## Na2S(010) surface [Pnma], thickness t = 10.8 Å
PET-OMAD-S (machine-learned potential) results
surface energy: 0.47 J/m²

## Al3PAs2 [Imm2], (010) surface, 12.0 Å film
PBE results
surface energy: 0.71 J/m²

## Hf3ZrO8(100) surface [Cmmm], thickness t = 10.3 Å
r²SCAN+D3(BJ)-ATM results
remark: doubtful: it includes the strain energy of another functional's geometry
surface energy: 1.47 J/m²

## Heusler ScCu2In [Fm-3m], (110) surface, 8.9 Å film
PET-MAD-S 1.6 (machine-learned potential) results
surface energy: 1.38 J/m²